MnCoCuZn in F-43m by r2SCAN + SOC → total spin magnetisation (μ₀M_spin) 1.21 T
TiCoZn in P4mm, No. 99 by r2SCAN + SOC → total spin magnetisation (μ₀M_spin) 0.13 T
ZnCr2Te4 in Fd-3m, No. 227 by r2SCAN + SOC → total spin magnetisation (μ₀M_spin) 0.38 T
ScMnPd2 in Fm-3m, No. 225 by r2SCAN + SOC → total spin magnetisation (μ₀M_spin) 0.80 T
Zr3Mn2Cu in P4/mmm, No. 123 by r2SCAN + SOC → total spin magnetisation (μ₀M_spin) 0.50 T
ZrFe4Pd in F-43m, No. 216 by r2SCAN + SOC → total spin magnetisation (μ₀M_spin) 1.36 T
Mn2NbGa in Fm-3m, No. 225 by r2SCAN + SOC → total spin magnetisation (μ₀M_spin) 1.09 T
VFe2Rh3 in Cmmm by r2SCAN + SOC → total spin magnetisation (μ₀M_spin) 0.96 T